First-principles data

1. LaTlI, sheet: HSE06 computed largest gap near EF 0.663 eV, computed E_LUMO − E_HOMO 0.663 eV
2. Ta2WCo9 (0001) surface [P-3m1], film thickness 12.4 Å: PBEsol mean nearest-neighbor separation 2.471 angstrom, slab thickness between the outermost nuclei 10.24 angstrom, shortest interatomic distance d_min 2.423 angstrom
3. Al12Si [Im-3], (001) surface, 3.8 Å film: LDA (remark: doubtful) DOS within ~0.2 eV of EF 0.725 states/eV per atom
4. Ba2PtPdGa6 [R-3m]: r2SCAN formation energy from the elements -0.62 eV per atom
5. rhombohedral lanthanum aluminate: RS-DDH computed largest gap near EF 5.882 eV, computed E_LUMO − E_HOMO 5.882 eV [measured: band gap 5.6 eV (perovskite)]
6. VCrMnGe [F-43m], neutral Cr-on-V antisite, 32-atom cell, from the pure elements: r2SCAN (remark: doubtful: the run may have ended in a false, metastable or unconverged electronic or spin state) E_f 1.52 eV
7. SnC (tin carbide) [R-3m], (11-20) surface plane, film thickness 7.1 Å: LDA work function φ 4.43 eV
8. α-polonium (311) surface, film thickness 11.9 Å: r2SCAN work function φ 4.68 eV
9. CdInSbS (11-20) surface [R3m], film thickness 8.8 Å: r2SCAN valence band maximum below the vacuum level 5.34 eV
10. MgLa2O4 [Cmce], copper substituting for magnesium, 1 out of 4: DSH computed largest gap near EF 5.387 eV, computed E_LUMO − E_HOMO 5.387 eV, total spin magnetic moment of the cell 1 Bohr magnetons, largest atomic spin magnetic moment 0.836 Bohr magnetons
11. HfTi2C2 [R-3m]: SevenNet-l3i5 (machine-learned potential) (remark: without LO-TO splitting) highest optical phonon frequency at Γ 622 1/cm
12. Mg4TeS3O16 [P-43m]: PBEsol (remark: doubtful: the cell and its end members may not have kept one structure) energy of mixing ΔE_mix (reference states: MgSO4 and MgTeO4, both in space group F-43m) 12.39 meV/atom
13. Ge9Si5 [Imm2]: PBEsol unit-cell parameter a 3.955 angstrom, b 3.957 angstrom, length of lattice vector c 39.11 angstrom
14. ordered Sr0.5Ca2.5Mg2 [P4/mmm]: r2SCAN unit-cell parameter a 3.987 angstrom, length of lattice vector c 21.97 angstrom
15. YAlSi (110) surface [I4_1md], film thickness 7.2 Å: HSEsol (remark: doubtful: it includes the strain energy of another functional's geometry) surface energy γ 1.31 J/m2
16. WAlO4 [C2/m], lead substituting for aluminum, 1 out of 6: DD-RSH-CAM computed largest gap near EF 2.036 eV, computed E_LUMO − E_HOMO 2.036 eV, total spin magnetic moment of the cell 1 Bohr magnetons, largest atomic spin magnetic moment 0.516 Bohr magnetons
17. In3Au6Bi2Sb [Cm]: SevenNet-l3i5 (machine-learned potential) transverse sound velocity vt of the polycrystalline aggregate 0.878 km s⁻¹, Debye temperature from elastic wave velocities 102.2 K
18. Zr2TiO4 [Fmmm]: LDA DOS within ~0.4 eV of EF 0.352 states/eV per atom
19. Sr2NiH5 [I4mm]: PBEsol+DMFT largest long-lived d-shell local moment in the paramagnetic state 0.189 Bohr magnetons, largest instantaneous d-shell magnetic moment 0.946 Bohr magnetons
20. SnGe4Si9 [R3m], neutral H interstitial, 42-atom cell: r2SCAN DOS within ~0.4 eV of EF 0.086 states/eV per atom
21. Ca2VO3 [C2/m], chromium substituting for vanadium, 1 out of 8: PBEsol total spin magnetic moment of the cell 1 Bohr magnetons, largest atomic spin magnetic moment 3.142 Bohr magnetons
22. CsIn3 [F222], neutral missing indium atom (6-fold site), In-rich limit, 24-atom supercell: PET-OMAD-S (machine-learned potential) (remark: doubtful: a label or description may not fit the structure that was computed) E_f 0.65 eV
23. ScPdCu [Cmcm]: PBEsol lowest q = 0 optical phonon frequency ν_opt (minus sign if imaginary) 77.46 1/cm
24. InSn5O3F3Br3 [P1], far pair: PBEsol computed largest gap near EF 1.431 eV, computed E_LUMO − E_HOMO 1.431 eV